Computed values

Task: estimate the BSE on r2SCAN result for ZrF4·3H2O in P-1.
Answer: linear dichroism in F K-edge XAS 1.80 Mb and BSE depth of the lowest-energy F K-edge XAS peak below the CBM 3.8 eV